Computed values

* Ti3TaIn2 (P4/mmm), at 10 GPa: PET-OMat-S (machine-learned potential) frequency of the lowest Γ-point optical mode (negative values denote imaginary frequencies) 101.2 cm-1